{"compound": "a-InGaZnO (In:Ga:Zn = 4:1:1)", "system": "O atom (bonded to 1 In, 1 Ga and 1 Zn; 3.29 Å from the defect) at an O vacancy with one H 3.6 Å away (charge -1; as H on metal; the missing O was bonded to 2 In, 1 Ga and 1 Zn; the metals nearest to the vacant site are Zn at 1.8 Å, In at 1.8 Å, Zn at 2.5 Å, In at 2.7 Å and In at 3.5 Å)", "method": "HSE06 on r²SCAN geometries", "remark": "such values missed their lab check; a learned potential made the glass; it may ionize in a larger cell; metals trap two of the electrons, and in HSE06 such forms are almost never as stable as charge +1", "¹⁷O C_Q [MHz]": 6.03}
{"compound": "reaction N2H4* → 2 NH2* on Ru(10-15) precovered with 1.2 chd per nm²", "system": "1.69 nm² cell, chd: 1,3-cyclohexadiene", "method": "optB88-vdW//rev-vdW-DF2", "remark": "the same calculation in rev-vdW-DF2 missed its lab check on clean surfaces' barriers", "barrier height from the adsorbed reactant to the transition state [eV]": 0.17, "reverse Ea relative to isolated adsorbed products [eV]": 2.70}